Calculated properties

## Al₄GaInP₆ (P3m1, No. 156), neutral vacancy on the P sublattice (V_P) (site 4 of 6), 48-atom host supercell
HSE results
remark: doubtful
M_tot per cell: 0.500 μ_B
highest spin moment of any atom: 0.037 μ_B

## Ba2BiTaO6 (C2/m), Ru substituting for Ta, 1 in 4
r²SCAN results
M_tot per cell: 3 μ_B

## Sc4InAl2N7 (Cm), neutral Sc vacancy (site 4 of 4), 42-atom cell
HSE results
remark: doubtful
M_tot per cell: 1 μ_B

## GaIn₃Se₄ (Cm, No. 8), Pb atom occupying an In lattice site (Pb_In) (site 3 of 3), substituted fraction x = 1/12
rVV10 results
remark: doubtful: it relaxed to a cell whose proportions differ from the given one's by over 8%
M_tot per cell: 0.138 μ_B
highest spin moment of any atom: 0.016 μ_B

## strontium dioxide (SrO₂) (Cmcm, No. 63), La atom occupying a Sr lattice site (La_Sr), substituted fraction x = 1/12
r²SCAN results
M_tot per cell: 1 μ_B
highest spin moment of any atom: 0.493 μ_B

## LiAgCl2 (P-4m2), Te substituting for Cl, 1 in 16
MGGAC results
M_tot per cell: 0.998 μ_B
highest spin moment of any atom: 0.392 μ_B

## triclinic CaGe₂O₅, C atom occupying an O lattice site (C_O) (site 4 of 5), 5% C-doped
r²SCAN+D3(BJ)-ATM results
M_tot per cell: 2 μ_B
highest spin moment of any atom: 1.066 μ_B

## Ir₇Fe (Fm-3m, No. 225), neutral vacancy on the Ir sublattice (V_Ir) (site 1 of 3), 32-atom host supercell
HSE results
remark: doubtful
M_tot per cell: 0.603 μ_B

## Sr3CoPtO6 (R-3c), Al substituting for Co, 1 in 4
HSE results
M_tot per cell: 8 μ_B
highest spin moment of any atom: 2.686 μ_B

## hafnium germanate (HfGeO₄) (C2/c, No. 15), P atom occupying an O lattice site (P_O), substituted fraction x = 1/16
mBJ results
M_tot per cell: 1 μ_B
highest spin moment of any atom: 0.363 μ_B

## RuLi₂Na₂O₄ (C2/m, No. 12), Pt atom occupying a Li lattice site (Pt_Li), substituted fraction x = 1/6
r²SCAN results
remark: not the ground state
M_tot per cell: 7 μ_B
highest spin moment of any atom: 1.386 μ_B

## GaFeCr₂N (P4/mmm, No. 123), neutral Ga-on-Cr antisite (Ga_Cr), 30-atom host supercell
HSEsol results
M_tot per cell: 50.12 μ_B
highest spin moment of any atom: 2.864 μ_B

## SnHf₂Pb₃O₉ (P3m1, No. 156), N atom occupying an O lattice site (N_O) (site 2 of 3), substituted fraction x = 1/18
TASK results
M_tot per cell: 1.01 μ_B
highest spin moment of any atom: 0.590 μ_B

## In₄P₃Sb (P1, No. 1), Sn atom occupying an In lattice site (Sn_In) (site 1 of 8), substituted fraction x = 1/16
GGA-PBEsol results
remark: doubtful
M_tot per cell: 0.340 μ_B
highest spin moment of any atom: 0.050 μ_B

## FeGa3 (P42/mnm), Se substituting for Ga (3-fold site), 1 in 24
GGA-PBEsol results
remark: doubtful: the moment doesn't fit the electron count, so bands are partly filled on this k-mesh
M_tot per cell: 0.693 μ_B
highest spin moment of any atom: 0.235 μ_B

## tin(IV) oxide (SnO₂), Sb atom occupying a Sn lattice site (Sb_Sn) in a sheet, substituted fraction x = 1/12
r²SCAN results
remark: doubtful
M_tot per cell: 0.500 μ_B
highest spin moment of any atom: 0.093 μ_B

## Ba5Pd2Sn (Fmmm), neutral Pd vacancy (site 2 of 2), 32-atom cell
r²SCAN results
remark: doubtful: the moment doesn't fit the electron count, so bands are partly filled on this k-mesh
M_tot per cell: 1.784 μ_B
highest spin moment of any atom: 0.068 μ_B

## NbTaK₂O₆ (Imm2, No. 44), neutral vacancy on the O sublattice (V_O) (site 2 of 3), 30-atom host supercell
LDA results
remark: doubtful
M_tot per cell: 0.428 μ_B
highest spin moment of any atom: 0.137 μ_B

## AlGd₃O (C222, No. 21), Co atom occupying an Al lattice site (Co_Al), substituted fraction x = 1/6
HISS results
M_tot per cell: 1.729 μ_B
highest spin moment of any atom: 7.094 μ_B

## Al₃In₂P₂As₃ (Cm, No. 8), neutral Al-on-P antisite (Al_P) (next to 4 Al), 30-atom host supercell
GGA-PBEsol results
remark: doubtful
M_tot per cell: 0.235 μ_B
highest spin moment of any atom: 0.031 μ_B

## HfVBr6 (P-31m), S substituting for Br, 1 in 18
r²SCAN+D3(BJ) results
M_tot per cell: 8.001 μ_B
highest spin moment of any atom: 2.551 μ_B

## gallium(I) tetrachloroaluminate (GaAlCl₄) (P2₁/c, No. 14), S atom occupying a Cl lattice site (S_Cl) (site 2 of 4), substituted fraction x = 1/16
r²SCAN+rVV10 results
M_tot per cell: 1 μ_B

## gadolinium orthoaluminate (GdAlO₃) (R-3c, No. 167), neutral Gd-on-Al antisite (Gd_Al), 40-atom host supercell
GGA-PBEsol results
M_tot per cell: 63 μ_B
highest spin moment of any atom: 6.785 μ_B

## tungstic oxide (WO₃) (Pm-3m, No. 221), Cu atom occupying a W lattice site (Cu_W), 6.25% Cu-doped
r²SCAN results
remark: doubtful
M_tot per cell: 5 μ_B
highest spin moment of any atom: 1.161 μ_B

## ScBiFe2O6 (Amm2), neutral O vacancy (next to 2 Fe and 1 Sc), 30-atom cell
TASK results
remark: not the ground state
M_tot per cell: 28 μ_B
highest spin moment of any atom: 4.139 μ_B

## Ga₄Te₂SeS, neutral vacancy on the Ga sublattice (V_Ga) (site 7 of 8) in a sheet, 32-atom host supercell
PBEsol+D3 results
remark: doubtful
M_tot per cell: 0.333 μ_B
highest spin moment of any atom: 0.125 μ_B

## post-perovskite magnesium metagermanate, Fe atom occupying a Ge lattice site (Fe_Ge), 16.7% Fe-doped
GGA-PBEsol results
M_tot per cell: 2 μ_B
highest spin moment of any atom: 1.590 μ_B

## AgTiF₆ (P-1, No. 2), neutral vacancy on the Ag sublattice (V_Ag), 32-atom host supercell
r²SCAN results
M_tot per cell: 1 μ_B
highest spin moment of any atom: 0.318 μ_B

## O1-NiO2 (P-3m1), Ru substituting for Ni, 1 in 9
r²SCAN+D3(BJ) results
M_tot per cell: 2 μ_B
highest spin moment of any atom: 1.691 μ_B

## Ga4Al4Se7S (P3m1), neutral Al vacancy (site 2 of 4), 48-atom cell
LDA results
remark: doubtful: the moment doesn't fit the electron count, so bands are partly filled on this k-mesh
M_tot per cell: 0.505 μ_B
highest spin moment of any atom: 0.066 μ_B

## Mg₂BrI₃ (Pm, No. 6), neutral vacancy on the I sublattice (V_I) (site 1 of 3), 24-atom host supercell
LDA results
M_tot per cell: 1 μ_B
highest spin moment of any atom: 0.283 μ_B

## lead tetraborate (PbB₄O₇) (Pmn2₁, No. 31), Ga atom occupying a Pb lattice site (Ga_Pb), substituted fraction x = 1/4
LDA results
M_tot per cell: 1 μ_B
highest spin moment of any atom: 0.777 μ_B